DFT results

HSE06 run on amorphous InGaZnO4 (quenching rate = 3 K/ps) with one O atom replaced by Cl, oxygen position formerly bound to gallium (1.84 Å) and indium (2.06, 2.12 Å), electron chemical potential at the CBM, atomic references ½Cl2 and ½O2 (remark: a learned potential made the glass; not checked against measurements; one site in one model) finished: charged-state formation energy (q = +1) = 2.37 eV